Computed values

Compound; Symmetry; Method; Result
Zr2TiNi2Pd2As4; Pm; r2SCAN; "electric field gradient (EFG) V_zz at titanium nuclei -1.76 ×10²¹ V/m²; η of the EFG at Ti 0.59; Ti NQCC (absolute value) 10.5 MHz; position of the highest-frequency peak in the titanium NQR spectrum 2.17 MHz"
ordered Ta0.75Nb0.25Mn; Pmmm; r2SCAN; "Ta 5d PDOS at E_F (states/eV/Ta atom) 0.12; Nb 4d PDOS at E_F (states/eV/Nb atom) 0.16; Mn 3d PDOS at E_F (states/eV/Mn atom) 0.22"
Mg2PdAu6; C2/m; r2SCAN; "Pd NQCC (absolute value) 88.2 MHz; position of the highest-frequency peak in the palladium NQR spectrum 25.6 MHz"
Cu3Mn4ThO12; Im-3; r2SCAN+U; density of states at the Fermi energy including spin-orbit interaction 0.20 per eV per atom
CaPd3Si2; C2/m; r2SCAN; product of resistivity and electron mean free path along the least favourable axis 42.5 ×10⁻¹⁶ Ω m²
Rb2K3NaCl6; C2/m; r2SCAN+rVV10 shifted to the HSE06 gap; "direct absorption onset at α = 1 μm⁻¹ 6.41 eV; theoretical optical absorption onset relative to E_g 0.02 eV; direct absorption onset at α = 10 μm⁻¹ 7.14 eV; direct absorption coefficient at 589 nm 0.00 per μm; ideal solar conversion efficiency of a 0.5 micron thick PV cell without phonon-assisted absorption 0.0 %"
C20H31N8O11V3Zn2; P1; r2SCAN+rVV10; "number of 3d electrons per zinc atom in filled states 9.9; occupied Zn 3d band center relative to the valence band maximum -4.42 eV; number of 3d electrons per vanadium atom in filled states 3.0; occupied V 3d band center relative to the valence band maximum -3.56 eV; number of 2p electrons per carbon atom in filled states 2.8; occupied C 2p band center relative to the valence band maximum -4.93 eV"
Y2MnNi4Ge3; P-4m2; r2SCAN; product of resistivity and electron mean free path along the least favourable axis 55.0 ×10⁻¹⁶ Ω m²
Zr5AgGe3; P63/mcm; r2SCAN; V/N 19 Å^3/atom
BiOF; P21/c; r2SCAN; "⟨V_Bader⟩(Bi) 19.0 Å3; ⟨V_Bader⟩(O) 16.5 Å3; ⟨V_Bader⟩(F) 14.8 Å3"
La2Rh2PtSi3; Amm2; r2SCAN; "⟨V_Bader⟩(La) 20.4 Å3; ⟨V_Bader⟩(Rh) 19.3 Å3; ⟨V_Bader⟩(Pt) 25.8 Å3; ⟨V_Bader⟩(Si) 15.8 Å3"
Cs3(AsF6)F; P4/mbm; r2SCAN; hole mass parallel to the c-axis 19 m_0
Li2CuPtO4; P2/m; r2SCAN; "hole mass along an axis tilted 3° from [101] 1.9 m_0; hole mass along the b-axis 2.6 m_0; hole mass along an axis tilted 7° from [10−1] 18 m_0"
La2Rh4Bi3; Cmce; r2SCAN; density of states at the Fermi energy 0.62 per eV per atom
Li2SrHfCl8; P-1; r2SCAN+rVV10; "hole effective mass at 8° from the b axis 1.5 m_0; valence-band hole effective mass at an angle of 9° to the reciprocal axis a* 6.3 m_0; valence-band hole effective mass at an angle of 3° to the reciprocal axis c* 29 m_0"
CdGaSbSe; R3m; r2SCAN+rVV10; average electron effective mass 0.07 m_0
BaGa2Te2S2; Cccm; r2SCAN+rVV10; "energy above the ground-state hull 49 meV/atom; cohesive energy (E_coh) 3.90 eV/atom; crystallographic density D_x 4.58 g cm⁻³; E_form (SOC) -1.117 eV/atom"
C16H12CdN6O4; C2/c; r2SCAN+rVV10 shifted to the HSE06 gap; "n (E ∥ b, λ = 589 nm) 1.74; n(589 nm) at 34° from the a axis 1.86; refractive index (589 nm, 47° from c) 2.15"
LaAgSnSe3; P21/m; r2SCAN+rVV10; "ratio of bulk modulus to shear modulus 1.90; longitudinal sound velocity 3.37 km/s; shear wave velocity 1.87 km/s; average acoustic velocity 2.09 km/s; Debye temperature 208 K; κ_min 0.44 W m-1 K-1"
SmCoO3; Pnma; r2SCAN+U; "electric field gradient (EFG) V_zz at cobalt nuclei -0.67 ×10²¹ V/m²; η of the EFG at Co 0.83; Co NQCC (absolute value) 6.81 MHz; position of the highest-frequency peak in the cobalt NQR spectrum 1.35 MHz"
AgNO3; Pbca; r2SCAN; "C11 32.7 GPa; C12 27.7 GPa; C13 32.1 GPa; C22 49.2 GPa; C23 37.2 GPa; C33 66.6 GPa"
BaSn4; I4/mmm; r2SCAN; "Ba 5d PDOS at E_F (states/eV/Ba atom) 0.34; Sn 5s PDOS at E_F (states/eV/Sn atom) 0.095; Sn 5p PDOS at E_F (states/eV/Sn atom) 0.32"
ScCo2Ni4; I4/mmm; r2SCAN; ΔH_f -0.2 eV/atom
V5Fe6Sn; Immm; r2SCAN; V/N 13 Å^3/atom
Li4TeO5; P-1; r2SCAN; "ratio of bulk modulus to shear modulus 1.40; longitudinal sound velocity 6.16 km/s; shear wave velocity 3.72 km/s; average acoustic velocity 4.12 km/s; Debye temperature 587 K; κ_min 1.7 W m-1 K-1"
ordered CaIrIn1.5Al0.5; Cm; r2SCAN; "electric field gradient (EFG) V_zz at aluminum nuclei 3.12 ×10²¹ V/m²; η of the EFG at Al 0.06; Al NQCC (absolute value) 11.1 MHz; position of the highest-frequency peak in the aluminum NQR spectrum 3.31 MHz"
LaAl2; Imma; r2SCAN; "net magnetization 0.10 T; spin polarisation P(E_F) -32 %"
K3AcNp2Se6; C2/m; r2SCAN+rVV10; net magnetization 0.25 T
IrP3O9; P-1; r2SCAN shifted to the HSE06 gap; "direct absorption onset at α = 1 μm⁻¹ 4.35 eV; theoretical optical absorption onset relative to E_g 0.11 eV; direct absorption onset at α = 10 μm⁻¹ 4.90 eV; direct absorption coefficient at 589 nm 0.00 per μm; ideal solar conversion efficiency of a 0.5 micron thick PV cell without phonon-assisted absorption 0.0 %"
SrCa2Cu; Cmcm; r2SCAN; "Ca NQCC (absolute value) 0.467 MHz; position of the highest-frequency peak in the calcium NQR spectrum 0.095 MHz; electric field gradient (EFG) V_zz at copper nuclei 2.40 ×10²¹ V/m²; η of the EFG at Cu 0.92; Cu NQCC (absolute value) 12.7 MHz; position of the highest-frequency peak in the copper NQR spectrum 7.21 MHz"
LaAgIn6; Cmmm; r2SCAN; V/N 26 Å^3/atom
La6Ge3I5; C2/m; r2SCAN+rVV10; bulk elastic modulus 32 GPa